PbTiO3 in P4mm (+2.25% biaxial strain in the (001) plane, other dimensions held) was studied in DFT (PBE) (remark: doubtful: it relaxed to a cell whose proportions differ from the given one's by over 8%), where its energy relative to the unstrained cell equals 10.60 meV/atom and its mean in-plane stress, positive in tension equals 5.059 GPa.
Within PET-MAD-S 1.6+D3(BJ) (machine-learned potential), beta-Li3N in P63/mmc (ε_[1-100] = -3%, uniaxial) is found to have an energy relative to the unstrained cell of 3.883 meV/atom and a uniaxial stress, positive in tension of -5.393 GPa.
Within GFN1-xTB (tight binding), GaAl2P3 in I-4m2 (uniaxial strain ∥ [001]: +1.6%, transverse dimensions constant) is found to have an energy relative to the unstrained cell of 1.758 meV/atom and a uniaxial stress, positive in tension of 1.612 GPa.
Within DFT-LDA, AlB2N2P in P3m1 (biaxial ε∥ = -1.5%, (0001) plane) is found to have an energy relative to the unstrained cell of 6.373 meV/atom and a mean in-plane stress, positive in tension of -6.984 GPa.
Li3In2 in R-3m (+4.5% shear strain between [1-100] and [0001]) was studied in PET-OMAD-S (machine-learned potential), where its energy relative to the unstrained cell equals 2.313 meV/atom and its shear stress equals 0.911 GPa.
B2 YZn (biaxial ε∥ = +2%, (001) plane) was studied in SevenNet-0 (machine-learned potential), where its energy relative to the unstrained cell equals 4.788 meV/atom and its mean in-plane stress, positive in tension equals 1.654 GPa.
Within DFT (PBEsol), CaCd2P2 in P-3m1 (biaxial ε∥ = +1.2%, (0001) plane) is found to have an energy relative to the unstrained cell of 2.505 meV/atom and a mean in-plane stress, positive in tension of 1.689 GPa.
Within MS2, SrGaGeH in P3m1 (biaxial ε∥ = +2%, (0001) plane) is found to have an energy relative to the unstrained cell of 6.564 meV/atom and a mean in-plane stress, positive in tension of 2.938 GPa.
hcp Hf in P63/mmc (+4.5% shear, axes [0001] and [11-20]) was studied in PET-OMAD-S (machine-learned potential), where its energy relative to the unstrained cell equals 5.057 meV/atom and its shear stress equals 1.655 GPa.
Within PET-OMat-S (machine-learned potential), delta-NbH2 (uniaxial strain ∥ [001]: +2.4%, transverse dimensions constant) is found to have an energy relative to the unstrained cell of 3.743 meV/atom and a uniaxial stress, positive in tension of 6.150 GPa.
CsCl-type MgPd (ε_biax = +2% in the (001) plane, all other strains zero) was studied in PET-OMAD-S (machine-learned potential), where its energy relative to the unstrained cell equals 7.035 meV/atom and its mean in-plane stress, positive in tension equals 3.470 GPa.
Within DFT (PBEsol), Ag in Fm-3m (+3% shear, axes [110] and [001]) (remark: doubtful) is found to have an energy relative to the unstrained cell of 1.192 meV/atom.
NaAlSi in P4/nmm (ε_biax = +2% in the (001) plane, all other strains zero) was studied in DFT (PBEsol), where its energy relative to the unstrained cell equals 5.790 meV/atom and its mean in-plane stress, positive in tension equals 2.170 GPa.
cubic CdTe (biaxial ε∥ = +1%, (001) plane) was studied in PET-OMAD-S (machine-learned potential), where its energy relative to the unstrained cell equals 0.781 meV/atom and its mean in-plane stress, positive in tension equals 0.377 GPa.
Within CHGNet 0.3.0 (machine-learned potential), delafossite AgInO2 in R-3m (ε_biax = +4.5% in the (0001) plane, all other strains zero) is found to have an energy relative to the unstrained cell of 31.63 meV/atom and a mean in-plane stress, positive in tension of 6.517 GPa.
fluorite-type PtGa2 (biaxial ε∥ = -3%, (110) plane) was studied in DFT (PBE) (remark: doubtful), where its energy relative to the unstrained cell equals 13.90 meV/atom.
Within MACE-MPA-0 (machine-learned potential), ordered Sc0.5Ga0.5N in P3m1 (biaxial ε∥ = -1%, (0001) plane) is found to have an energy relative to the unstrained cell of 1.538 meV/atom and a mean in-plane stress, positive in tension of -1.933 GPa.
Within PET-OMat-S (machine-learned potential), rutile OsO2 (biaxial ε∥ = -4.5%, (110) plane) is found to have an energy relative to the unstrained cell of 104.3 meV/atom and a mean in-plane stress, positive in tension of -36.49 GPa.
Within DFT (PBEsol), antifluorite Li2Se in Fm-3m (ε_[111] = +2%, uniaxial) is found to have an energy relative to the unstrained cell of 1.433 meV/atom and a uniaxial stress, positive in tension of 1.276 GPa.
SiSn in P-6m2 (+2.25% biaxial strain in the (0001) plane, other dimensions held) was studied in PET-OMat-S (machine-learned potential), where its energy relative to the unstrained cell equals 11.48 meV/atom and its mean in-plane stress, positive in tension equals 2.799 GPa.
zincblende AlAs in F-43m (biaxial ε∥ = -1.6%, (110) plane) was studied in GFN1-xTB (tight binding), where its energy relative to the unstrained cell equals 4.104 meV/atom and its mean in-plane stress, positive in tension equals -1.888 GPa.
Within PET-MAD-S 1.6 (machine-learned potential), hexagonal La2O3 in P-3m1 (-2.4% uniaxial strain along [0001]) is found to have an energy relative to the unstrained cell of 2.217 meV/atom and a uniaxial stress, positive in tension of -1.920 GPa.
wurtzite BP (biaxial ε∥ = +2%, (0001) plane) was studied in DFT (PBE), where its energy relative to the unstrained cell equals 12.60 meV/atom and its mean in-plane stress, positive in tension equals 8.384 GPa.
Within PET-MAD-S 1.6 (machine-learned potential), ordered Sn0.25Si0.75 in P3m1 (ε_biax = +2% in the (0001) plane, all other strains zero) is found to have an energy relative to the unstrained cell of 9.871 meV/atom and a mean in-plane stress, positive in tension of 3.222 GPa.